TaTe$_4$I in P$\bar{1}$, No. 2 by an independent-particle absorption spectrum (r2SCAN, shifted to HSE06's gap) -> theoretical absorption onset relative to the band gap 0.13 eV, birefringence at a wavelength of 589 nm 2.750, refractive index n (λ = 589 nm) 3.67
Ga2AlN3 in Imm2 by DFT (r2SCAN) -> optical dielectric constant calculated with r2SCAN 5.00
hexagonal perovskite rubidium magnesium hydride by DFT (r2SCAN) -> E$_{form}$ -0.34 eV atom⁻¹
ScMg3Pt4 in Pmma, (100) surface by DFT (r2SCAN) -> surface formation energy 1.27 J m⁻²
ScTe$_4$ in P4/mcc, No. 124 by hybrid DFT (HSE06) -> theoretical electronic band gap 0.00 eV
Mg6SiO8 in Fm-3m by DFT (PBEsol) -> theoretical minimum direct energy gap 4.94 eV
KPt$_2$Se$_3$ in R$\bar{3}$m, No. 166 by DFT (r2SCAN) -> lattice thermal conductivity κ$_a$ at 300 K from r2SCAN BTE calculations 4.04 W/m-K, b-axis κ$_l$ at T = 300 K obtained by solving the BTE with the r²SCAN functional 4.04 W/m-K, κ$_{ph}$ ∥ c (300 K, BTE, r2SCAN) 0.64 W/m-K, phonon mean free path at which the normalized cumulative κ$_L$ reaches 0.5 (BTE with r2SCAN, T = 300 K) 46.7 nm, isotope-pure κ$_{ph}$ at T = 300 K, averaged over directions (BTE, r2SCAN) 2.97 W/m-K, four-phonon scattering rate of heat-carrying phonons normalized to their total rate at 300 K (Boltzmann equation, r2SCAN functional) 10.4 %
AgBSeS in Cc, No. 9 by DFT (r2SCAN) -> volumetric mass density 5.45 g cm⁻³, formation energy with respect to competing phases 75 meV/atom, atomisation energy per atom 3.86 eV atom⁻¹
Y$_2$Sc$_2$Ga$_2$O in I4/mmm, No. 139 by hybrid DFT (HSE06) (remark: without scattering by electrons; metallic, and in good metals electrons carry most of the heat; the lattice part leaves out scattering by electrons, so may be too high) -> κ$_{ph}$(300 K) along a from HSE06 Boltzmann transport calculations 11.54 W/m-K, κ$_{ph}$,b (300 K, HSE06 BTE) 11.54 W/m-K, κ$_L$,c (300 K, BTE, HSE06) 3.93 W/m-K, isotopically pure mean κ$_L$ at 300 K (HSE06, BTE) 9.08 W/m-K, HSE06 BTE lattice thermal conductivity κ$_L$ in the best-conducting direction at 300 K 11.54 W/m-K
GaAl4Sb5 in R3m by hybrid DFT (HSE06) -> theoretical electronic band gap 1.36 eV [measured: Al0.8Ga0.2Sb (alloy, F-43m): band gap = 1.49 eV (300 K, cast ingot, p-type 8.6e17 to 2.8e18 cm-3, optical)]
SrErAl$_3$SiO$_3$N$_4$ in P6$_3$mc, No. 186 by r2SCANh (remark: without LO-TO splitting) -> top zone-centre optical mode 961 1/cm
CsNdMnS$_3$ in Cmcm, No. 63 by hybrid DFT (HSE06) (remark: 4f levels left out) -> theoretical electronic band gap 2.99 eV